With transition-state theory on HSE06-D3(BJ)//r2SCAN+rVV10, we obtain for bis(cyclopentadienyl)ruthenium adsorbed on HfO2 (amorphous, bare surface) (1.19 nm² supercell) (remark: not checked against measurements; one patch of a glass that a learned potential made) an activation energy for molecular desorption from the Arrhenius equation at 250 °C of 1.18 eV, a lg(k_des/s⁻¹), molecular desorption, T = 150 °C of 2.6, a lg(k_des/s⁻¹), molecular desorption, T = 250 °C of 5.3, a lg(k_des/s⁻¹), molecular desorption, T = 350 °C of 7.1 and a lg(k_des/s⁻¹), molecular desorption, T = 450 °C of 8.4.